Relaxed structures from a DFT study of P on In's site next to S on P's site in InP (F-43m)

They can include metastable forms and reference structures, such as a clean host or a free molecule. Learned potentials proposed many of the starting structures, and made any amorphous part.

A periodic cell (In127P128S, charge +1), relaxed in HSE06:
256
Lattice="-11.8044 11.8044 11.8044 11.8044 -11.8044 11.8044 11.8044 11.8044 -11.8044" pbc="T T T"
In 8.747 11.852 -8.748
P 7.38 7.38 -7.381
P 13.259 7.447 -7.447
P 10.328 10.368 -7.41
P 7.299 13.321 -7.3
In 5.899 5.902 -5.9
In 11.804 5.94 -5.941
In 8.857 8.864 -5.919
In 5.857 11.796 -5.857
P 7.367 4.423 -4.421
P 4.415 7.359 -4.415
P 10.326 7.388 -4.44
P 7.375 10.321 -4.427
P 4.398 13.283 -4.399
In 11.808 2.967 -2.966
In 8.849 5.905 -2.959
In 14.753 5.907 -2.965
In 11.8 8.855 -2.954
In 2.977 17.663 -2.977
In 5.892 2.945 -2.942
In 17.723 2.947 -2.94
In 2.937 5.881 -2.937
In 5.898 8.839 -2.949
In 2.934 11.796 -2.934
In 8.85 11.797 -2.948
In 5.901 14.745 -2.939
P 7.385 1.481 -1.477
P 13.277 1.483 -1.484
P 4.357 4.358 -1.455
P 10.329 4.432 -1.485
P 16.231 4.43 -1.484
P 7.353 7.349 -1.471
P 1.47 7.374 -1.47
P 13.278 7.379 -1.483
P 4.425 10.322 -1.474
P 10.322 10.321 -1.473
P 1.465 13.277 -1.465
P 7.38 13.272 -1.471
P 4.432 16.218 -1.464
P 1.502 19.126 -1.502
P 19.214 1.477 -1.437
In 11.81 0.007 0.007
In 17.698 0.007 0.007
In 2.879 2.855 0.027
In 8.86 2.956 -0.001
In 14.752 2.954 -0.008
In -0.007 5.91 0.007
In 5.864 5.864 0
In 11.803 5.904 -0.007
In 8.837 8.838 -0.004
In 2.949 8.851 0.004
In -0.007 11.799 0.007
In 5.9 11.798 0.001
In 2.951 14.745 0.007
In 0.011 17.682 -0.012
P 7.385 -1.477 1.481
P 13.277 -1.483 1.483
P 19.214 -1.437 1.476
P 4.441 1.462 1.462
P 10.329 1.479 1.479
P 16.224 1.479 1.479
P 1.437 4.394 1.476
P 7.374 4.424 1.474
P 13.275 4.424 1.468
P -1.479 7.385 1.479
P 4.416 7.365 1.479
P 10.323 7.374 1.47
P 1.483 10.331 1.483
P 7.372 10.32 1.475
P -1.479 13.279 1.478
P 4.43 13.274 1.481
P 1.477 16.224 1.481
P -1.463 19.168 1.462
S -1.745 1.745 1.744
In 5.892 -2.942 2.945
In 17.723 -2.94 2.947
In 2.878 0.027 2.854
In 2.94 5.886 2.947
In 14.743 5.903 2.941
In 11.797 8.854 2.94
In 8.848 11.804 2.944
In 2.942 17.717 2.945
In -0.028 20.73 2.855
In 11.808 -2.966 2.967
In 8.86 -0.001 2.956
In 14.752 -0.007 2.954
In 5.906 2.953 2.953
In 11.804 2.953 2.952
In 17.669 2.968 2.967
In -2.968 5.94 2.967
In 8.849 5.905 2.952
In 5.899 8.846 2.955
In 0.007 8.856 2.954
In -2.953 11.804 2.952
In 2.966 11.8 2.967
In 0.001 14.749 2.956
In 5.899 14.757 2.955
In -2.953 17.703 2.953
In -0.049 3.056 3.056
P 7.367 -4.421 4.423
P 4.357 -1.454 4.358
P 10.329 -1.484 4.432
P 16.231 -1.484 4.43
P 1.437 1.476 4.394
P 7.374 1.474 4.424
P 13.275 1.468 4.424
P 4.424 4.424 4.424
P 10.323 4.426 4.425
P 16.205 4.439 4.439
P -4.439 7.403 4.439
P 1.484 7.378 4.429
P 7.381 7.383 4.437
P 13.268 7.372 4.413
P -1.468 10.333 4.424
P 10.324 10.327 4.419
P -4.426 13.286 4.425
P 1.484 13.28 4.432
P 7.38 13.278 4.43
P -1.474 16.235 4.424
P 4.421 16.241 4.423
P -1.517 4.505 4.504
P 4.455 10.334 4.451
In 5.899 -5.899 5.902
In 11.804 -5.941 5.94
In 8.849 -2.959 5.905
In 14.753 -2.965 5.907
In 2.937 -2.937 5.881
In -0.007 0.007 5.91
In 5.864 0 5.863
In 11.803 -0.006 5.904
In 2.94 2.947 5.886
In 14.743 2.941 5.903
In -2.968 2.968 5.939
In 8.849 2.952 5.905
In -5.9 5.9 5.899
In 0.009 5.947 5.947
In 5.902 5.905 5.905
In 11.802 5.898 5.898
In -2.941 8.866 5.902
In 2.965 8.856 5.906
In 8.859 8.862 5.912
In -5.898 11.806 5.898
In 0.006 11.806 5.904
In 5.941 11.805 5.94
In -2.952 14.759 5.905
In 2.958 14.76 5.905
P 7.353 -1.471 7.349
P 1.471 16.256 7.349
P 7.38 -7.38 7.38
P 13.259 -7.446 7.447
P 4.415 -4.415 7.358
P 10.326 -4.44 7.388
P 1.47 -1.47 7.373
P 13.278 -1.483 7.379
P -1.479 1.479 7.384
P 4.416 1.479 7.365
P 10.323 1.47 7.374
P -4.439 4.439 7.403
P 1.484 4.43 7.378
P 7.381 4.437 7.383
P 13.268 4.413 7.372
P -7.371 7.371 7.371
P -1.479 7.406 7.405
P 4.446 7.389 7.389
P 10.334 7.382 7.381
P -4.413 10.34 7.372
P 1.483 10.33 7.379
P 7.446 10.35 7.447
P -7.381 13.274 7.381
P -1.47 13.285 7.374
P 4.439 13.283 7.388
In 5.898 -2.948 8.839
In 8.837 -0.004 8.838
In 5.899 2.955 8.845
In -5.859 8.827 8.827
In 11.891 8.808 8.808
In -8.808 11.718 8.807
In 8.857 -5.918 8.864
In 11.8 -2.953 8.855
In 2.949 0.004 8.851
In 11.798 2.94 8.854
In 0.007 2.954 8.856
In -2.941 5.903 8.865
In 2.965 5.907 8.856
In 8.859 5.912 8.862
In 0.008 8.871 8.87
In 5.923 8.867 8.867
In -2.94 11.811 8.853
In 2.953 11.808 8.855
In 8.95 11.832 8.926
P 7.375 -4.426 10.32
P 4.425 -1.474 10.321
P 10.322 -1.473 10.321
P 1.483 1.483 10.331
P 7.372 1.476 10.32
P -1.468 4.424 10.333
P 10.324 4.42 10.327
P 4.455 4.451 10.333
P -4.413 7.372 10.34
P 1.483 7.379 10.33
P 7.446 7.447 10.35
P -7.321 10.302 10.302
P -1.473 10.34 10.34
P 4.431 10.334 10.334
P 10.328 -7.41 10.367
P 10.616 10.392 10.392
P -10.391 12.992 10.391
In -8.808 8.808 11.718
P -11.703 11.704 11.703
In 5.857 -5.857 11.795
In 2.934 -2.934 11.796
In 8.85 -2.948 11.797
In -0.007 0.007 11.799
In 5.9 0.001 11.798
In 8.848 2.944 11.803
In -2.953 2.953 11.804
In 2.966 2.967 11.8
In -5.898 5.898 11.806
In 0.006 5.904 11.805
In 5.941 5.94 11.804
In -2.94 8.854 11.811
In 2.953 8.855 11.808
In 8.949 8.926 11.832
In -5.877 11.793 11.793
In 8.747 -8.747 11.852
P -10.392 10.392 12.992
P 7.299 -7.3 13.321
P 4.398 -4.399 13.283
P 1.464 -1.465 13.277
P 7.38 -1.471 13.272
P -1.479 1.479 13.279
P 4.43 1.481 13.274
P -4.426 4.426 13.286
P 1.484 4.432 13.28
P 7.38 4.43 13.278
P -7.381 7.381 13.274
P -1.47 7.374 13.285
P 4.439 7.388 13.283
In 5.901 -2.939 14.745
In 2.951 0.007 14.744
In 0.001 2.956 14.748
In 5.899 2.955 14.756
In -2.952 5.905 14.759
In 2.958 5.905 14.76
P 4.432 -1.464 16.217
P 1.477 1.481 16.224
P -1.474 4.424 16.235
P 4.421 4.423 16.241
P 1.471 7.349 16.255
In 2.977 -2.977 17.663
In 0.011 -0.011 17.681
In 2.942 2.945 17.716
In -2.953 2.953 17.703
P 1.502 -1.502 19.125
P -1.463 1.462 19.167
In -0.028 2.855 20.73

A periodic cell (In127P128S, charge +1), relaxed in DD-r2SCAN (10.3% exact exchange):
256
Lattice="-11.784 11.784 11.784 11.784 -11.784 11.784 11.784 11.784 -11.784" pbc="T T T"
In 8.73 11.829 -8.73
P 7.368 7.367 -7.368
P 13.236 7.434 -7.434
P 10.311 10.349 -7.398
P 7.286 13.297 -7.286
In 5.89 5.892 -5.89
In 11.784 5.93 -5.931
In 8.843 8.849 -5.909
In 5.845 11.775 -5.845
P 7.355 4.416 -4.414
P 4.408 7.346 -4.408
P 10.308 7.376 -4.432
P 7.362 10.302 -4.419
P 4.39 13.26 -4.39
In 11.788 2.962 -2.961
In 8.834 5.895 -2.954
In 14.727 5.896 -2.96
In 2.972 17.632 -2.972
In 5.882 2.94 -2.937
In 17.693 2.941 -2.935
In 2.932 5.872 -2.933
In 5.888 8.824 -2.943
In 11.78 8.839 -2.948
In 2.928 11.775 -2.928
In 8.835 11.776 -2.943
In 5.891 14.72 -2.934
P 7.372 1.478 -1.475
P 13.254 1.48 -1.481
P 4.349 4.35 -1.452
P 10.311 4.424 -1.482
P 16.203 4.421 -1.481
P 7.34 7.336 -1.468
P 1.468 7.361 -1.468
P 13.256 7.366 -1.48
P 4.418 10.304 -1.472
P 10.304 10.303 -1.47
P 7.368 13.249 -1.469
P 1.461 13.254 -1.461
P 4.425 16.19 -1.461
P 1.499 19.093 -1.499
P 19.182 1.473 -1.435
In 11.79 0.007 0.007
In 17.667 0.007 0.007
In 2.873 2.849 0.027
In 14.727 2.949 -0.008
In 8.845 2.951 -0.001
In -0.007 5.901 0.007
In 5.853 5.853 0
In 11.783 5.893 -0.006
In 2.944 8.836 0.004
In 8.822 8.822 -0.004
In -0.007 11.778 0.007
In 5.89 11.778 0.001
In 2.945 14.719 0.007
In 0.011 17.651 -0.011
P 7.372 -1.475 1.479
P 13.254 -1.481 1.48
P 19.181 -1.435 1.473
P 4.434 1.46 1.46
P 10.312 1.476 1.476
P 16.196 1.476 1.476
P 1.434 4.386 1.473
P 7.361 4.417 1.471
P 13.253 4.416 1.465
P -1.477 7.371 1.476
P 4.408 7.352 1.476
P 10.306 7.361 1.467
P 1.481 10.313 1.48
P 7.36 10.302 1.473
P -1.476 13.256 1.476
P 4.423 13.251 1.478
P 1.474 16.196 1.479
P -1.46 19.134 1.46
S -1.749 1.749 1.749
In 2.873 0.026 2.849
In -0.027 20.694 2.85
In 5.882 -2.937 2.941
In 17.693 -2.935 2.941
In 14.727 -0.008 2.949
In 5.896 2.947 2.948
In 11.784 2.947 2.948
In 2.935 5.875 2.941
In 8.834 5.895 2.947
In 14.718 5.892 2.936
In 0.008 8.841 2.949
In 5.889 8.83 2.95
In 11.777 8.838 2.935
In -2.948 11.783 2.948
In 8.833 11.783 2.939
In 5.889 14.731 2.95
In -2.948 17.672 2.948
In 2.937 17.685 2.941
In 11.788 -2.962 2.962
In 8.845 -0.001 2.951
In 17.639 2.962 2.962
In -2.962 5.928 2.962
In 2.961 11.779 2.962
In 0.001 14.723 2.951
In -0.046 3.053 3.053
P 7.355 -4.414 4.416
P 4.349 -1.453 4.35
P 10.311 -1.482 4.424
P 16.203 -1.482 4.422
P 1.434 1.473 4.386
P 7.361 1.471 4.417
P 13.253 1.465 4.416
P 4.417 4.416 4.416
P 10.305 4.418 4.418
P 16.178 4.431 4.432
P -4.432 7.39 4.432
P 1.481 7.365 4.422
P 7.368 7.37 4.429
P 13.245 7.359 4.406
P -1.466 10.315 4.416
P 4.448 10.316 4.444
P 10.305 10.309 4.412
P -4.418 13.263 4.418
P 1.482 13.256 4.424
P 7.367 13.255 4.423
P -1.471 16.206 4.417
P 4.413 16.213 4.416
P -1.513 4.498 4.498
In 5.89 -5.89 5.892
In 11.784 -5.931 5.931
In 8.834 -2.954 5.895
In 14.727 -2.96 5.896
In 2.932 -2.933 5.872
In -0.007 0.007 5.901
In 5.853 0 5.853
In 11.783 -0.006 5.894
In 2.935 2.941 5.875
In 8.834 2.947 5.895
In 14.718 2.936 5.893
In -2.962 2.962 5.929
In -5.89 5.889 5.89
In 0.009 5.939 5.939
In 5.892 5.894 5.894
In 11.782 5.888 5.888
In 2.96 8.84 5.896
In 8.843 8.847 5.902
In -2.936 8.85 5.893
In -5.888 11.786 5.888
In 0.006 11.785 5.894
In 5.931 11.784 5.931
In -2.947 14.734 5.895
In 2.954 14.734 5.895
P 4.408 -4.408 7.346
P 7.34 -1.468 7.336
P 1.468 16.228 7.336
P 7.368 -7.368 7.367
P 13.236 -7.434 7.435
P 10.308 -4.432 7.376
P 1.468 -1.468 7.362
P 13.256 -1.48 7.366
P -1.477 1.476 7.372
P 4.408 1.476 7.352
P 10.306 1.467 7.361
P -4.432 4.431 7.39
P 1.481 4.421 7.365
P 7.368 4.429 7.37
P 13.245 4.406 7.359
P -7.359 7.358 7.359
P -1.477 7.394 7.394
P 4.438 7.376 7.376
P 10.315 7.368 7.368
P -4.406 10.323 7.359
P 1.48 10.312 7.366
P 7.434 10.331 7.435
P -7.368 13.252 7.368
P -1.467 13.262 7.361
P 4.432 13.26 7.376
In 8.843 -5.909 8.849
In 5.888 -2.944 8.824
In 11.78 -2.948 8.84
In 2.944 0.004 8.836
In 8.822 -0.005 8.823
In 0.008 2.949 8.841
In 5.889 2.95 8.83
In 11.777 2.935 8.839
In 2.96 5.896 8.841
In 8.843 5.901 8.847
In -5.849 8.812 8.812
In 11.869 8.792 8.792
In -8.792 11.699 8.792
In -2.935 11.791 8.839
In 2.948 11.788 8.839
In -2.936 5.892 8.85
In 0.008 8.856 8.856
In 5.912 8.851 8.851
In 8.934 11.81 8.91
P 10.311 -7.398 10.35
P 7.362 -4.419 10.303
P 4.418 -1.472 10.304
P 10.304 -1.471 10.303
P 1.481 1.48 10.314
P 7.36 1.472 10.302
P -1.466 4.416 10.315
P 4.448 4.444 10.316
P 10.305 4.412 10.309
P -4.406 7.359 10.323
P 1.48 7.366 10.312
P 7.434 7.434 10.332
P -7.309 10.285 10.285
P -1.471 10.322 10.323
P 4.422 10.316 10.316
P 10.596 10.373 10.374
P -10.373 12.972 10.373
In -8.792 8.792 11.699
P -11.684 11.684 11.684
In 8.73 -8.731 11.83
In 5.845 -5.845 11.775
In 2.928 -2.928 11.776
In 8.835 -2.943 11.776
In -0.007 0.007 11.778
In 5.89 0.001 11.778
In -2.948 2.947 11.784
In 8.833 2.939 11.783
In 2.961 2.962 11.78
In -5.888 5.888 11.786
In 0.006 5.893 11.785
In 5.931 5.93 11.784
In -2.935 8.838 11.791
In 2.948 8.839 11.788
In 8.934 8.91 11.811
In -5.867 11.773 11.773
P -10.374 10.373 12.972
P 7.368 -1.469 13.249
P 7.286 -7.286 13.297
P 4.39 -4.39 13.261
P 1.461 -1.462 13.254
P -1.476 1.476 13.256
P 4.423 1.478 13.251
P -4.418 4.417 13.263
P 1.482 4.424 13.257
P 7.367 4.422 13.255
P -7.368 7.368 13.253
P -1.467 7.361 13.262
P 4.432 7.376 13.26
In 5.891 -2.934 14.72
In 2.945 0.007 14.719
In 5.889 2.95 14.731
In 0.001 2.951 14.723
In -2.947 5.895 14.734
In 2.954 5.895 14.734
P 4.425 -1.461 16.19
P 1.474 1.478 16.196
P -1.471 4.417 16.207
P 4.414 4.416 16.213
P 1.468 7.336 16.228
In 2.972 -2.972 17.633
In 0.011 -0.011 17.651
In -2.948 2.947 17.672
In 2.937 2.94 17.686
P 1.499 -1.499 19.093
P -1.46 1.46 19.134
In -0.027 2.849 20.694

A periodic cell (In127P128S, charge +1), relaxed in r2SCAN:
256
Lattice="-11.8135 11.8135 11.8135 11.8135 -11.8135 11.8135 11.8135 11.8135 -11.8135" pbc="T T T"
In 8.752 11.86 -8.752
P 13.27 7.453 -7.452
P 7.386 7.385 -7.386
P 10.337 10.375 -7.416
P 7.304 13.331 -7.304
In 5.904 5.906 -5.904
In 11.813 5.945 -5.946
In 8.865 8.871 -5.924
In 5.86 11.804 -5.86
P 7.373 4.427 -4.425
P 4.419 7.364 -4.419
P 10.334 7.394 -4.443
P 7.381 10.328 -4.43
P 4.401 13.294 -4.401
In 11.818 2.969 -2.969
In 8.856 5.909 -2.961
In 14.764 5.911 -2.967
In 5.903 8.846 -2.951
In 11.81 8.861 -2.955
In 8.857 11.806 -2.951
In 2.979 17.677 -2.979
In 5.897 2.948 -2.945
In 17.737 2.948 -2.942
In 2.94 5.887 -2.94
In 2.935 11.805 -2.935
In 5.906 14.757 -2.941
P 7.391 1.482 -1.478
P 13.287 1.484 -1.485
P 4.36 4.361 -1.456
P 10.337 4.435 -1.486
P 16.244 4.432 -1.485
P 1.472 7.38 -1.472
P 7.358 7.354 -1.472
P 13.289 7.384 -1.484
P 4.429 10.329 -1.476
P 10.33 10.328 -1.474
P 1.465 13.287 -1.465
P 7.386 13.282 -1.473
P 4.436 16.23 -1.465
P 1.502 19.141 -1.502
P 19.229 1.476 -1.438
In 11.819 0.007 0.007
In 17.711 0.007 0.007
In 2.881 2.856 0.027
In 8.867 2.958 -0.001
In 14.764 2.956 -0.008
In -0.007 5.915 0.007
In 5.868 5.867 0
In 11.812 5.908 -0.006
In 8.844 8.844 -0.004
In 2.952 8.858 0.004
In -0.007 11.808 0.007
In 5.905 11.807 0.001
In 2.953 14.756 0.007
In 0.011 17.695 -0.011
P 7.391 -1.479 1.482
P 13.287 -1.485 1.484
P 19.229 -1.438 1.477
P 4.446 1.464 1.464
P 10.337 1.48 1.48
P 16.237 1.48 1.48
P 1.438 4.397 1.477
P 7.38 4.428 1.475
P 13.286 4.427 1.469
P -1.48 7.39 1.48
P 4.419 7.37 1.48
P 10.332 7.379 1.471
P 1.485 10.339 1.484
P 7.378 10.327 1.476
P -1.48 13.289 1.48
P 4.434 13.284 1.482
P 1.478 16.236 1.482
P -1.464 19.181 1.464
S -1.747 1.746 1.746
In 5.897 -2.945 2.948
In 17.737 -2.942 2.949
In 2.881 0.027 2.856
In 2.942 5.889 2.949
In 14.754 5.907 2.943
In 11.806 8.86 2.943
In 8.855 11.812 2.946
In 2.944 17.73 2.948
In -0.027 20.746 2.856
In 11.818 -2.969 2.97
In 8.867 -0.001 2.958
In 14.764 -0.008 2.956
In 5.911 2.955 2.955
In 11.814 2.955 2.955
In 17.683 2.97 2.97
In -2.97 5.944 2.97
In 8.856 5.91 2.955
In 0.008 8.863 2.956
In 5.904 8.852 2.957
In -2.955 11.813 2.955
In 2.969 11.809 2.97
In 0.001 14.759 2.958
In 5.903 14.768 2.957
In -2.955 17.716 2.955
In -0.047 3.061 3.061
P 7.373 -4.425 4.427
P 4.36 -1.456 4.361
P 10.337 -1.486 4.436
P 16.244 -1.485 4.433
P 1.438 1.476 4.397
P 7.38 1.475 4.428
P 13.286 1.469 4.427
P 4.428 4.427 4.427
P 10.331 4.428 4.429
P 16.218 4.443 4.443
P -4.443 7.409 4.443
P 1.485 7.383 4.433
P 7.386 7.389 4.44
P 13.278 7.377 4.417
P -1.469 10.341 4.427
P 10.331 10.335 4.423
P -4.429 13.296 4.428
P 1.486 13.29 4.436
P 7.385 13.288 4.433
P -1.475 16.247 4.428
P 4.425 16.253 4.427
P -1.518 4.509 4.509
P 4.459 10.342 4.455
In 5.904 -5.905 5.907
In 11.813 -5.946 5.946
In 8.856 -2.961 5.91
In 14.764 -2.968 5.911
In 2.94 -2.94 5.887
In -0.007 0.007 5.916
In 5.868 0 5.867
In 11.812 -0.007 5.908
In 2.942 2.948 5.89
In 14.754 2.943 5.907
In -2.97 2.97 5.944
In 8.856 2.954 5.91
In -5.905 5.904 5.904
In 5.907 5.909 5.909
In 11.811 5.902 5.902
In -2.944 8.872 5.907
In 2.967 8.862 5.911
In 8.865 8.869 5.917
In -5.902 11.815 5.902
In 0.006 11.814 5.908
In 5.946 11.813 5.946
In -2.955 14.77 5.91
In 2.961 14.771 5.91
In 0.009 5.953 5.953
P 7.386 -7.387 7.386
P 4.419 -4.419 7.365
P 10.334 -4.443 7.394
P 1.472 -1.472 7.38
P 7.358 -1.472 7.354
P 13.289 -1.484 7.384
P -1.48 1.48 7.39
P 4.419 1.479 7.371
P 10.331 1.471 7.38
P -4.443 4.443 7.409
P 1.485 4.432 7.383
P 7.386 4.44 7.389
P 13.278 4.417 7.378
P -7.377 7.377 7.377
P -1.48 7.412 7.412
P 4.449 7.394 7.395
P 10.341 7.385 7.386
P -4.417 10.348 7.378
P 1.484 10.337 7.384
P -7.386 13.286 7.386
P -1.471 13.295 7.379
P 4.443 13.293 7.394
P 1.472 16.268 7.354
P 13.27 -7.453 7.453
P 7.452 10.357 7.453
In 5.903 -2.951 8.846
In 8.844 -0.004 8.845
In -5.864 8.834 8.835
In 11.897 8.814 8.814
In -8.814 11.729 8.814
In 8.865 -5.924 8.871
In 11.81 -2.956 8.862
In 2.952 0.004 8.858
In 11.806 2.942 8.861
In 0.008 2.956 8.863
In 5.904 2.957 8.852
In -2.944 5.907 8.873
In 2.967 5.911 8.863
In 8.865 5.916 8.869
In 0.008 8.878 8.878
In 5.927 8.874 8.874
In -2.943 11.82 8.861
In 2.955 11.817 8.862
In 8.957 11.84 8.933
P 7.381 -4.431 10.328
P 4.429 -1.476 10.33
P 10.33 -1.474 10.329
P 1.485 1.484 10.34
P 7.378 1.476 10.328
P -1.469 4.427 10.341
P 10.331 4.423 10.335
P 4.459 4.455 10.342
P -4.417 7.377 10.349
P 1.484 7.384 10.338
P -7.328 10.311 10.311
P -1.474 10.348 10.348
P 4.433 10.342 10.342
P 10.337 -7.416 10.376
P 7.452 7.453 10.357
P 10.622 10.4 10.4
P -10.4 13.005 10.4
In -8.814 8.814 11.73
P -11.715 11.715 11.715
In 5.86 -5.86 11.804
In 8.857 -2.951 11.806
In 2.935 -2.936 11.805
In -0.007 0.007 11.808
In 5.905 0.001 11.807
In 8.855 2.946 11.813
In -2.955 2.955 11.813
In 2.969 2.97 11.809
In -5.902 5.902 11.816
In 0.006 5.908 11.815
In 5.946 5.945 11.814
In -2.943 8.86 11.821
In 2.955 8.861 11.817
In 8.957 8.933 11.84
In -5.882 11.802 11.802
In 8.752 -8.753 11.86
P -10.4 10.4 13.005
P 7.304 -7.304 13.331
P 4.401 -4.401 13.294
P 1.465 -1.466 13.288
P 7.386 -1.473 13.283
P -1.48 1.48 13.29
P 4.434 1.482 13.285
P -4.429 4.428 13.296
P 1.486 4.435 13.29
P 7.385 4.433 13.288
P -7.386 7.385 13.286
P -1.471 7.379 13.296
P 4.443 7.394 13.293
In 5.906 -2.941 14.757
In 2.953 0.007 14.756
In 0.001 2.958 14.76
In 5.903 2.957 14.768
In -2.955 5.91 14.771
In 2.961 5.91 14.771
P 4.436 -1.465 16.23
P 1.478 1.482 16.236
P -1.475 4.428 16.247
P 4.425 4.427 16.254
P 1.472 7.354 16.269
In 2.979 -2.979 17.677
In 0.011 -0.011 17.695
In 2.944 2.948 17.73
In -2.955 2.955 17.716
P 1.502 -1.503 19.141
P -1.464 1.464 19.181
In -0.027 2.856 20.746
